Computed values

We ran PBEsol0 on Na2SnGeCl6 [No. 146] and found that its theoretical energy band gap is 5.3 eV. When SbNSe [No. 14] is calculated with r²SCAN+D3(BJ) (remark: doubtful: it relaxed to a cell whose proportions differ from the given one's by over 8%), the mean atomic volume is 33 Å3/atom. We ran PBEsol on lead(IV) sulfide [No. 227] (remark: without LO-TO splitting) and found that its top zone-centre optical mode is 269 cm-1. We ran mTASK on Cs2CaMgAs2 [P-4m2] and found that its average electron effective mass is 0.40 m_0. When Zr3Ga [No. 223] is calculated with LDA, the mean density of states in a window of roughly ±0.2 eV centred on E_F is 1.159 states/eV per atom. When SnGe6Si [No. 82] (+3% biaxial strain in (001), no Poisson relaxation) is calculated with PBEsol (remark: without LO-TO splitting), the top zone-centre optical mode is 334 cm-1. We ran AM05 on NiCu4 [No. 87] (ε_biax = -2.4% in the (001) plane) and found that its mean atomic volume is 11 Å3/atom. When ScV3O4Br4 [No. 42] is calculated with r²SCAN+D3(BJ), the mean atomic volume is 18 Å3/atom.